Computed values

At the DFT-PBEsol level, monoclinic Au-Pb compound AuPb (space group No. 11) (remark: without LO-TO splitting) shows a highest phonon wavenumber at q = 0 (without LO–TO splitting) of 110 cm⁻¹.

At the DFT (LDA) level, monoclinic ordered Si0.5Sn0.5 (space group No. 8) (external pressure of 3 GPa) (remark: without LO-TO splitting) shows a highest phonon wavenumber at q = 0 (without LO–TO splitting) of 486 cm⁻¹.

According to DFT-PBEsol, monoclinic MgZnPbSnS4 (space group No. 10) (remark: without LO-TO splitting) has a highest phonon wavenumber at q = 0 (without LO–TO splitting) of 260 cm⁻¹.

According to PET-OMat-S (machine-learned potential), B19 WIr (+1.6% biaxial strain parallel to (001), zero out-of-plane strain) (remark: without LO-TO splitting) has a highest phonon wavenumber at q = 0 (without LO–TO splitting) of 174 cm⁻¹.